First-principles data

formula	symmetry	case	method	result
trigonal AlAgP2S6	P-31c	-	r2SCAN+rVV10	bulk modulus K 35 GPa
CuBe4	I4/m	-	r²SCAN	electron-phonon resistivity at 300 K 7 μΩ cm
tetragonal rubidium copper oxide Rb3CuO2	P4_12_12	-	r2SCAN+U	calculated VBM–CBM gap 2.1 eV
MgZnF4	Cmmm	temperature: 300	r²SCAN	c-axis lattice thermal conductivity at room temperature from the Boltzmann transport equation with r2SCAN 14.37 W/(m·K)